{"compound": "monoclinic InGa7P2As6", "space_group": "Cm", "method": "M06-SX", "theoretical largest gap near EF [eV]": 1.318, "theoretical energy of the lowest unoccupied state relative to the highest occupied state [eV]": 1.318}
{"compound": "monoclinic In5Sn6", "space_group": "C2/m", "system": "(1 1 0) surface, 16.2 Å slab", "method": "HISS", "E_vac − EF [eV]": 4.20}
{"compound": "tetragonal Zr2RuPt3Si4", "space_group": "P-4m2", "system": "Nb incorporated on the Zr sublattice, 1/8 substitution", "method": "HSE06", "ΔE_sub [eV]": 1.51}
{"compound": "tetragonal Ru2NiAl3", "space_group": "P4/mmm", "system": "(1 1 0) surface, 6.3 Å slab", "method": "HSE06", "theoretical band gap Eg [eV]": 0.00}
{"compound": "monoclinic CoCu2Al4", "space_group": "C2/m", "method": "PBEsol", "remark": "without LO-TO splitting", "top zone-centre optical mode [cm⁻¹]": 410}
{"compound": "triclinic Au2GeBi2", "space_group": "P-1", "system": "(0 0 1) surface, 9.0 Å slab", "method": "r2SCAN", "remark": "doubtful", "E_vac − EF [eV]": 4.01}
{"compound": "BaScIrO6", "space_group": "P312", "system": "(11-20) surface, 10.6 Å film", "method": "PBEsol", "surface energy per unit area [J m⁻²]": 0.68}
{"compound": "cubic AuInSn", "space_group": "F-43m", "system": "neutral He in an interstitial position, 24-atom supercell", "method": "optB88-vdW", "remark": "doubtful", "DOS within ~0.4 eV of EF [states/eV per atom]": 0.332}
{"compound": "orthorhombic TaIr", "space_group": "Pmma", "system": "W incorporated on the Ir sublattice (site 1 of 2), 16.7% W substitution", "method": "optB88-vdW", "DOS within ~0.4 eV of EF [states/eV per atom]": 0.739}
{"compound": "rhombohedral KIrSe2", "space_group": "R-3m", "method": "TASK", "directionally averaged hole effective mass (harmonic mean) [m₀]": 0.851}
{"compound": "trigonal Li3CeBi2", "space_group": "P-3m1", "system": "(10-10) surface, 12.1 Å slab", "method": "SCAN+rVV10", "max. atomic spin moment ms [μB]": 1.042}
{"compound": "AlB2-type niobium diboride", "system": "Ba incorporated on the Nb sublattice, 1/8 substitution", "method": "PET-OMAD-S (machine-learned potential)", "ΔE_sub [eV]": 6.88}